cubic Cu(NH3)Cl (No. 199) was studied in r2SCAN+rVV10, where its gap slope with pressure equals 38.5 meV/GPa, its calculated gap slope with log volume equals -0.95 eV, its calculated least direct gap slope with log volume equals -2.22 eV and its hydrostatic bulk modulus equals 24.6 GPa. orthorhombic La3BiO7 (No. 63) was studied in r²SCAN, where its gap slope with pressure equals 23.7 meV/GPa, its calculated gap slope with log volume equals -3.20 eV, its calculated least direct gap slope with log volume equals -3.44 eV and its hydrostatic bulk modulus equals 135 GPa. orthorhombic Na2S2O6·2H2O (No. 62) was studied in r²SCAN, where its gap slope with pressure equals 107 meV/GPa, its calculated gap slope with log volume equals -2.80 eV, its calculated least direct gap slope with log volume equals -3.12 eV and its hydrostatic bulk modulus equals 26.2 GPa. Within r²SCAN, hexagonal K3SmSi2O7 (No. 193) (remark: 4f levels left out) is found to have a gap slope with pressure of 26.1 meV/GPa, a calculated gap slope with log volume of -2.41 eV, a calculated least direct gap slope with log volume of -2.41 eV and a hydrostatic bulk modulus of 92.4 GPa. Within r2SCAN+U, monoclinic Cu3NiO(PO4)2 (No. 14) is found to have a gap slope with pressure of 0.7 meV/GPa, a calculated gap slope with log volume of -0.09 eV, a calculated least direct gap slope with log volume of 0.02 eV, a log moment slope with log volume of 0.05 and a hydrostatic bulk modulus of 123 GPa. Within r²SCAN, monoclinic AgScW2O8 (No. 15) is found to have a gap slope with pressure of -34.5 meV/GPa, a calculated gap slope with log volume of 4.36 eV, a calculated least direct gap slope with log volume of 3.96 eV and a hydrostatic bulk modulus of 126 GPa. trigonal HgZnNiF6 (No. 163) was studied in r2SCAN+U, where its gap slope with pressure equals 20.9 meV/GPa, its calculated gap slope with log volume equals -1.80 eV, its calculated least direct gap slope with log volume equals -1.84 eV, its log moment slope with log volume equals -0.01 and its hydrostatic bulk modulus equals 86.1 GPa. orthorhombic BSF (No. 38) was studied in r2SCAN+rVV10, where its gap slope with pressure equals -196 meV/GPa, its calculated gap slope with log volume equals 2.42 eV, its calculated least direct gap slope with log volume equals 1.10 eV and its hydrostatic bulk modulus equals 12.3 GPa. trigonal CaMgSnF6 (No. 149) was studied in r²SCAN, where its gap slope with pressure equals -109 meV/GPa, its calculated gap slope with log volume equals 6.49 eV, its calculated least direct gap slope with log volume equals 6.15 eV and its hydrostatic bulk modulus equals 59.7 GPa. Within r2SCAN+rVV10, Al4SnTe7 (Pmn21) is found to have a gap slope with pressure of -103 meV/GPa, a calculated gap slope with log volume of 2.20 eV, a calculated least direct gap slope with log volume of 3.31 eV and a hydrostatic bulk modulus of 21.4 GPa. Rb3SeF7 (P4/mbm) was studied in r²SCAN, where its gap slope with pressure equals 0.2 meV/GPa, its calculated gap slope with log volume equals -0.01 eV, its calculated least direct gap slope with log volume equals 0.04 eV and its hydrostatic bulk modulus equals 27.8 GPa. monoclinic C2H9BKN (No. 14) was studied in r2SCAN+rVV10, where its gap slope with pressure equals 120 meV/GPa, its calculated gap slope with log volume equals -1.37 eV, its calculated least direct gap slope with log volume equals -1.62 eV and its hydrostatic bulk modulus equals 11.4 GPa.